DFT results

| crystal | symmetry | method | remark | ΔEf [eV/atom] |
|---|---|---|---|---|
| RbLuO2 | P63/mmc | r²SCAN+D3(BJ)-ATM | - | -3.00 |
| Cu2MgGeSe4 | I-4, no. 82 | SCAN | doubtful: it includes the strain energy of another functional's geometry | -0.54 |
| BaAuP | P6_3/mmc, no. 194 | PBEsol | - | -0.94 |
| Ge5Sb3 | Pm-3m, no. 221 | AM05 | - | 0.16 |
| WAuNi2 | I-4m2, no. 119 | PBEsol | - | 0.15 |
| Ti3Ge4Si2 | C222, no. 21 | PBEsol | - | -0.55 |
| CaCdCu4O6 | Pmm2, no. 25 | BEEF-vdW | - | -1.08 |
| LuSeO3F | P21/m | r²SCAN+rVV10 | - | -2.58 |
| Sb4S5 | P2_1, no. 4 | rVV10 | - | -0.25 |
| In2Ga2AsP3 | R3m | vdW-DF-cx | doubtful: it includes the strain energy of another functional's geometry | -0.12 |
| Ra4TeSeF4 | Cmmm, no. 65 | SOGGA | - | -2.93 |
| Cr5S4 | I4/m | PET-OMat-S (machine-learned potential) | not the ground state | -0.44 |
| Hf3ZrC2N2 | P-6m2, no. 187 | vdW-DF-cx | - | -1.41 |
| Ca4PBiBr2 | P2/m, no. 10 | HSE06 | - | -1.54 |
| KCd2InSe4 | I-42m, no. 121 | LDA | doubtful: it includes the strain energy of another functional's geometry | -0.61 |
| SrCaSc2P2O2 | Pm, no. 6 | rVV10 | - | -2.21 |
| LuZr2N3 | I4/mmm, no. 139 | r²SCAN-L | - | -1.92 |
| Ti7TaC4 | R3m, no. 160 | TM | - | -0.72 |
| InAlPAs | P3m1, no. 156 | PBEsol | - | -0.33 |
| MnIrRhSn | Pmmm, no. 47 | PBEsol | not the ground state | -0.21 |
| PbGeO4 | I4_1md, no. 109 | PBEsol | - | -1.22 |
| Zn2CdAl3Bi3Te3 | Cm, no. 8 | rev-vdW-DF2 | doubtful: it includes the strain energy of another functional's geometry | -0.16 |
| MgNiZn | Imma, no. 74 | rSCAN | doubtful: it includes the strain energy of another functional's geometry | -0.26 |
| NaLi3H4Se4 | C2 | optB88-vdW | doubtful: it includes the strain energy of another functional's geometry | -0.65 |